Calculated properties

1. clean Ru(0001) surface, reaction HfCp(NMe2)3 → Hf(C5H5)(NMe2)2* + NMe2* (HfCp(NMe2)3 = (cyclopentadienyl)tris(dimethylamido)hafnium) at a full inhibitor layer of butylamine (bound by BuNH2 → C4H10N* + ½ H2; 2.5 per nm²), cell footprint 1.57 nm²: r2SCAN+rVV10 (remark: an unconfirmed saddle; the inhibitors move aside, over an unknown barrier) reacting Hf-N distance at the transition state 3.28 Å, reacting N-Ru distance at the transition state 2.45 Å
2. bare W(110), reaction HfCp(NMe2)3 → Hf(C5H5)(NMe2)2* + NMe2* (HfCp(NMe2)3 = (cyclopentadienyl)tris(dimethylamido)hafnium) at a full inhibitor layer of thiophene (bound by thiophene → C4H4S*; 2.7 per nm²), 1.48 nm² cell: r2SCAN+rVV10 (remark: other bonds change too) reacting Hf-N distance at the transition state 2.78 Å, reacting Hf-W distance at the transition state 4.58 Å, reacting N-W distance at the transition state 2.46 Å